Crystal, Space group, Theory, Result
Be4 Fe5 Ru1 Si6, I4/mmm, r²SCAN with spin-orbit coupling, inversion energy by r2SCAN (negative if inverted) -0.10 eV
As1 Fe2 Mn2 Se2, P4/nmm, r2SCAN, bulk modulus 81 GPa